Calculated properties

HISS gives a complex of tin at the gallium position and an oxygen vacancy in IGZO (InGaZnO4) [P2/m] (ordered-cation cell, O site, neighbours 1 Ga + 3 In, d_avg = 2.15 Å, M = 0 μB (q = +3), M = 1 μB (q = +2), metastable at q = +2) (remark: one charge is never the lowest (negative U); the pair isn't bound at some charges; such barriers missed their lab check, and real ones can be far lower) a classical capture barrier from the configuration-coordinate curves (hole capture at charge +2) of 0.08 eV.
r²SCAN on r²SCAN+rVV10 geometries predicts that a C atom (in C5HF6O2; bonded to O and 2 C; one of 2 alike) of reacted hexafluoroacetylacetone (enol) (split into C5HF6O2 (on Hf) and H (on O)) on amorphous HfO2 with 6.7 OH per nm² (coverage 0.84 per nm²) (remark: one small patch, and a learned potential made the glass; other products may be lower) has a Bader charge of C (ground state) of 0.75 e.
r²SCAN on r²SCAN+rVV10 geometries predicts that a C atom (in a molecule with no bond to the surface; bonded to 3 H and C; one of 4 alike) of intact adsorbed SiH3(NiPr2) on low-cristobalite SiO2 (101) facet terminated by single silanols at 4.9/nm² (surface coverage 0.61 nm⁻²) has a Bader charge of C (ground state) of 0.05 e, a Bader charge of C (with the core hole, counting its charge) of -1.10 e, an adsorbate's gain of Bader electrons with the core hole (which overstates the charge transfer) of 0.04 and a range of the initial-state C 1s shifts over the like atoms (highest less lowest) of 0.30 eV.
DFT (PBEsol) predicts that the band of the antisymmetric Si-H stretch of SiH3 bonded to Si (one mode per cell) at the reacting site after the step Si2H6(g) → Si2H5* + H* (at an adatom and the nearest rest atom (bare Si and bare Si)) on clean Si(111)-2×2 with adatoms (1.5 nm² cell) (remark: the product may have lower forms) has a mean length of the stretching bonds of 1.501 Å.
ωB97M-V/SMD//B3LYP-D4 predicts that the fourth transition state in the aqueous cleavage of the Si-N bond of Si(NH2)3-NHSi(OH)3 (a cluster model of silicon nitride) by HF with H3O⁺ (3 further explicit waters, etchant at 1 mol/L, its parts already together, associative path; at this point: H transfer) has a Si-N Wiberg bond order (bond to the leaving group) of 0.69, an intrinsic atomic orbital charge on the central Si of 1.78 e and an intrinsic atomic orbital charge on the leaving N of -1.22 e.
r²SCAN+rVV10 gives ethanethiol on the bare AlN(10-10) surface (1.08 intact molecules per nm²) (remark: at best metastable, as a reacted form is lower in r2SCAN+rVV10) a net Bader charge on the adsorbate of -0.03 e and a vacuum level shift on adsorption of -0.89 eV.
r²SCAN+SOC + Boltzmann transport with a constant mean free path predicts that Pb3Au [I-42m] (r2SCAN-relaxed structure) (remark: the same calculation in r2SCAN missed its lab check) has an apparent carrier density from the size of the mean Hall coefficient at 295 K of 2.44 ×10²² cm⁻³ and a Hall mobility at 295 K per nm of mean free path of 0.938 cm²/(V s).
DFT (PBEsol) predicts that the band of the twist of NH2 bonded to two Si (mixed with the Mo-N stretch of N bonded to Mo and Si; one mode per cell) at the reacting site before the step N-MoF5* + N2H4 → N-MoF4(NHNH2)* + HF (earlier: MoF6 binds at N-H and loses F as HF; one surface proton had also moved) on β-Si3N4(0001) with 6.0 NH2 and 6.0 NH per nm² (1.5 nm² cell) (remark: not checked against measurements; rough, from few k-points) has an infrared intensity (per cell, summed over both in-plane directions) of 190 km/mol.
rev-vdW-DF2 predicts that the reaction Ir(acac)3* + O* → Ir(CH3C(O)CC(CH3)O)(acac)2* + OH* on Ir(111) precovered with 5.0 O per nm² (1.61 nm² cell, acac: acetylacetonate) (remark: this method missed its lab check on clean surfaces' barriers; the barrier may be too high, as the path starts above the reactants' lowest state) has an activation barrier from the separately adsorbed reactants of 0.93 eV.
r²SCAN+rVV10 gives wurtzite Al0.67Sc0.33N with Mg on 4.17% of the cation sites and Si on 4.17% of the cation sites (stress-free, one quasi-random Al28Sc16Si2Mg2N48 cell) a density of 3.374 g/cm³, an effective polar phonon frequency (perpendicular to c) of 608 cm-1 and an effective polar phonon frequency (along c) of 495 cm-1.
r²SCAN+rVV10 predicts that RuO4 adsorbed on a full inhibitor layer of acetylacetone (enol) (bound by Hacac → C5H7O2* + ½ H2; 3.4 per nm²) on bare TiN(100) (1.78 nm² cell) (remark: it binds more strongly between the inhibitors; its electronic state is in doubt; the adsorbed precursor is ionized, so this holds only at about one per cell) has a shortest distance from the molecule's O to an inhibitor's H of 2.19 Å, a height of the precursor's Ru above the undisturbed layer's top heavy atom of 2.6 Å and a net Bader charge of the adsorbed molecule of -0.79 e.
DFT (PBEsol) gives the 180° domain wall on (110) in polar orthorhombic (Pca21) Hf0.5Zr0.5O2 (with the tetragonal pattern reversed and the polar layers in register, cations ordered in planes that alternate along c) (remark: not checked against measurements) a wall energy of 159.8 mJ/m², a barrier for the whole wall to move one step (with oxygen staying in its cation tetrahedron) of 558.5 mJ/m² and a change in polarization across the wall (with oxygen staying in its cation tetrahedron) of 108.8 μC/cm².